Formula & Case & Method & Remark & Result \\
\hline
reaction Co(EtCp)2* + H* → Co(EtCp)* + EtCpH* on Co/Si-terminated CoSi2(110) & EtCpH: 1-ethylcyclopentadiene & rev-vdW-DF2 & this method missed its lab check; DFT didn't follow the whole path & E$_{a}$ relative to separately adsorbed reactants 1.65 eV \\
single niobium adatom at an A-type step, with its square microfacet, on Ni(111) & - & transition-state theory on RPBE & the same calculation in r2SCAN+rVV10 missed its lab check on barriers; the adatom is metastable, as it's lower once it enters or rearranges the surface; only a scale, as the barrier is under 3 kT & intralayer hop rate per path on the terrace, 100 °C 1.8e+11 s⁻¹; intralayer hop rate per path on the terrace, 250 °C 4e+11 s⁻¹; intralayer hop rate per path on the terrace, 400 °C 6.3e+11 s⁻¹ \\
F on N's site with added H near the interface of SiO2 on the polar faces of GaN & 3.2 Å into the GaN from interface 1, the Ga face, (0001), of GaN against SiO2 & HISS & one site in one model; its depth differs with its charge; not checked against measurements & binding energy of H relative to a free H atom (positive if bound), charge state +2 before and after binding 0.05 eV; binding energy of H relative to a free H atom (positive if bound), charge state +1 before and after binding 2.84 eV \\
β-Si$_{3}$N$_{4}$(0001) with 6.0 NH$_{2}$/nm² and 6.0 NH/nm² & those unreacted N-H bonds that were held in place (23 per cell) around the step N-H* + SiHCl3 → N-SiHCl2* + HCl, 1.5 nm² cell & finite-field PBEsol & not checked against measurements; each bond is taken as a local mode & total infrared stretching intensity before the reaction step, polarised perpendicular to the surface 214 km/mol \\